Simulation summary

compound, symmetry, functional, nearest neighbours (Sc–Pd) [Å], nearest neighbours (Y–Pd) [Å]
Pd4ScY3, "Pmmm, No. 47", DFT (r2SCAN), 2.84, 2.95